We ran r2SCAN+rVV10//rev-vdW-DF2 on the Langmuir–Hinshelwood step between Ir(hfac)* and O* forming Ir(CF3C(O)CC(CF3)O)* and OH* on Ir(100) (hfac: hexafluoroacetylacetonate) (remark: this method puts whole depositions too far uphill) and found that its reaction energy for separately adsorbed reactants and products is -0.37 eV.
We ran RPBE//rev-vdW-DF2 on the surface step SiH4* + F* → SiH3* + HF* on the Si-terminated Mo3Si(110) surface carrying 17.7 preadsorbed F per nm² (1.35 nm² cell) (remark: not checked against measurements; the surface itself rearranges; it may split as it lands; the layer rearranges into a higher form than its reference, and a lower one may exist) and found that its reaction energy for separately adsorbed reactants and products is 1.48 eV.